DFT results

Formula  Symmetry  System  Functional  Remark  Result
pyrite-type LiO2  -  (001) surface, thickness t = 9.6 Å  GGA-PBEsol  -  work function 5.37 eV
ε-FeSi  P2_13  zinc substituting for iron (Zn_{Fe}), sublattice concentration 1/16  PET-OMat-S (machine-learned potential)  -  substitution energy 1.53 eV
KRuTeO6  P312  neutral ruthenium self-interstitial (Ru_{i}), 27 atoms per supercell, pure elements as reference  r²SCAN  not the ground state  formation energy -0.53 eV
SnGe2  I4_1/amd  (101) surface, 8.2 Å thick hydrogen-passivated film  r²SCAN  -  distance between the film's outermost nuclei other than H 7.120 Å; shortest distance between two atoms other than H 2.439 Å